## MoRu₄Co₃ (space group Cmm2, no. 35), W_Mo defect, 1/4 substitution
PBEsol+DMFT results
largest lasting moment of a d shell in the paramagnet: 0.389 μB
largest instantaneous moment of a d shell: 1.779 μB

## Ni₂GaSi (space group P4/mmm, no. 123)
PBEsol+DMFT results
largest lasting moment of a d shell in the paramagnet: 0.000 μB
largest instantaneous moment of a d shell: 0.947 μB

## NaLiMnIBr₃ (space group P1, no. 1)
PBEsol+DMFT results
largest lasting moment of a d shell in the paramagnet: 4.857 μB
largest instantaneous moment of a d shell: 4.871 μB

## Ti₆SnSb₂, slab cut parallel to the (101̄0) plane, ~12 Å thick, indexed on the ordered crystal's axes
PBEsol+DMFT results
largest lasting moment of a d shell in the paramagnet: 0.753 μB
largest instantaneous moment of a d shell: 1.780 μB
mass enhancement of the quasiparticles: 1.594

## VSnS₄ (space group P2/c, no. 13)
PBEsol+DMFT results
largest lasting moment of a d shell in the paramagnet: 0.825 μB
largest instantaneous moment of a d shell: 1.896 μB

## TaFe₂Pt (space group I4̄m2, no. 119), (100)-oriented surface, 5.6 Å thick layer
PBEsol+DMFT results
largest lasting moment of a d shell in the paramagnet: 2.426 μB
largest instantaneous moment of a d shell: 2.683 μB

## Fe₄Co₄PtNi (space group Amm2, no. 38), (010)-oriented surface, 3.6 Å thick layer
PBEsol+DMFT results
largest lasting moment of a d shell in the paramagnet: 2.685 μB
largest instantaneous moment of a d shell: 2.853 μB

## CaMnF6 (space group C2/m), (010) surface, 8.6 Å film
PBEsol+DMFT results
largest lasting moment of a d shell in the paramagnet: 2.942 μB
largest instantaneous moment of a d shell: 3.101 μB